First-principles data

r²SCAN+U run on NaNp₂F₉ (Pnma, no. 62) finished: Np spin moment magnitude (with SOC) = 2.51 μB, total spin magnetization with SOC = 5.74 μB per formula unit
r2SCAN meta-GGA run on AgPdPt₂O₆ (Cmmm, no. 65) finished: Ag spin moment magnitude (with SOC) = 0.25 μB, total spin magnetization with SOC = 0.64 μB per formula unit
r2SCAN meta-GGA run on Mn2Bi3 (R-3c) finished: Mn spin moment magnitude (with SOC) = 3.93 μB, Bi spin moment magnitude (with SOC) = 0.15 μB, total spin magnetization with SOC = 7.15 μB per formula unit
r²SCAN+rVV10 run on Cs₂CeU₂Se₆ (C2/m, no. 12) finished: Ce spin moment magnitude (with SOC) = 1.02 μB, U spin moment magnitude (with SOC) = 2.21 μB, total spin magnetization with SOC = 5.76 μB per formula unit
r2SCAN meta-GGA run on Ra2LuRuO6 (Fm-3m) finished: Ru spin moment magnitude (with SOC) = 1.55 μB
r²SCAN+U run on Cs₂UBr₂Cl₄ (I4/mmm, no. 139) finished: U spin moment magnitude (with SOC) = 1.73 μB, total spin magnetization with SOC = 1.88 μB per formula unit
r2SCAN meta-GGA run on U₂NpN₆ (C2/m, no. 12) finished: Np spin moment magnitude (with SOC) = 0.92 μB, total spin magnetization with SOC = 0.90 μB per formula unit
r²SCAN+U run on Ba2U2O7 (Imma) finished: U spin moment magnitude (with SOC) = 0.82 μB
r2SCAN meta-GGA run on MnSb₃ (Pnma, no. 62) finished: Mn spin moment magnitude (with SOC) = 3.86 μB, total spin magnetization with SOC = 3.67 μB per formula unit
r²SCAN+U run on RbCaPuBr6 (P-31c) finished: Pu spin moment magnitude (with SOC) = 4.65 μB, total spin magnetization with SOC = 4.86 μB per formula unit
r²SCAN+U run on MnSnMoO₆ (P4₂nm, no. 102) finished: Mn spin moment magnitude (with SOC) = 3.44 μB, Mo spin moment magnitude (with SOC) = 0.58 μB, total spin magnetization with SOC = 5.00 μB per formula unit
r2SCAN meta-GGA run on CeThIr₂P₂ (P3̄m1, no. 164) finished: Ce spin moment magnitude (with SOC) = 0.44 μB